First-principles data

* perovskite SrTiO3 with 4 Ba for Sr in 8 formula units, one quasi-random cell, (110) film at 0% biaxial strain, space group Cc, pseudocubic axes a ≤ b, single domain at 0 K and fixed strain: PBEsol (remark: the same calculation in r2SCAN+rVV10 missed its lab check; for one orientation of the dopants; seems to include a switch that may be irreversible; the cell is polar, so this may be a frozen ferroelectric's response; r2SCAN+rVV10 missed a lab check of how strain shifts anatase's soft mode; omits the quantum motion that keeps real SrTiO3 non-polar) induced out-of-plane polarisation at a field of 1 MV/cm, in the softer sense 54.16 μC/cm², dielectric energy storage density under 1 MV/cm perpendicular to the film for the softer field sign 4.86 J/cm³